crystal  space group  functional  calculated VBM–CBM gap [eV]
Li2WO3(TeO3)  P3  HSE06  3.8
K2BeO2  P21/c, No. 14  HSE06  4.8
SrTiCl6  R-3, No. 148  HSE06  3.5
KPd2Se3  R-3m, No. 166  HSE06  1.1
RbHgSb  P63/mmc  optB86b-vdW  0.0
Lu3ScPb2Te2  R-3m, No. 166  r²SCAN  0.0
Na5As2H  P4mm, No. 99  GGA-PBEsol  0.3
MoO3·2H2O  P21, No. 4  HSE06  3.5